Simulation summary

α-quartz SiO2(0001), geminal silanol density 9.7 nm⁻², loaded with 5.6 nm⁻² HCl, one impact of a neutral 25 eV Ar atom, incident along the normal, on a line that passes 1.41 Å from Cl 2.6 Å above the top and 1.92 Å from H 2.7 Å above the top, slab at 0 K by DFT (r2SCAN) (remark: not checked against measurements; a longer run might end differently; one trajectory, not a mean; too near zero to tell its sign) → lasting change in total energy on going from the undisturbed target and free incident particle to the relaxed target plus any departed particles at rest 0.46 eV
bare (111) face of Cu, one impact of a neutral 50 eV Ar atom, incident along the normal, aimed at a point 0.1 Å from the highest Cu atom, on a line that passes 0.10 Å from Cu at the top and 1.36 Å from Cu 2.1 Å below the top, slab at 0 K by RPBE on r2SCAN geometries (remark: not checked against measurements; a longer run might end differently; one trajectory, not a mean; too near zero to tell its sign) → lasting change in total energy on going from the undisturbed target and free incident particle to the relaxed target plus any departed particles at rest -0.11 eV
β-Si3N4(0001) covered with NH2 (6.0 nm⁻²) and NH (6.0 nm⁻²), one impact of a neutral 50 eV Ar atom, incident along the normal, aimed at a point 0.1 Å from the highest Si atom, on a line that passes 0.52 Å from H 0.9 Å above the top and 0.98 Å from N at the top, slab at 0 K by r2SCAN+rVV10 on r2SCAN geometries (remark: not checked against measurements; a longer run might end differently; one trajectory, not a mean) → lasting change in total energy on going from the undisturbed target and free incident particle to the relaxed target plus any departed particles at rest 5.54 eV
single MoS2 sheet, one impact of a neutral 5 eV F atom, incident along the normal, aimed at a point 0.1 Å from the highest Mo atom, on a line that passes 1.77 Å from S at the top and 1.80 Å from S at the top, slab at 0 K by PBEsol on r2SCAN geometries (remark: not checked against measurements; one trajectory, not a mean) → irreversible energy change: relaxed slab with the F and all ejecta at rest, over the untouched slab and the free projectile -1.88 eV
bare (100) face of Al, one impact of a neutral 25 eV Ar atom, incident along the normal, on a line that passes 1.06 Å from Al at the top and 1.96 Å from Al at the top, slab at 0 K by RPBE on r2SCAN geometries (remark: not checked against measurements; one trajectory, not a mean) → lasting change in total energy on going from the undisturbed target and free incident particle to the relaxed target plus any departed particles at rest 1.37 eV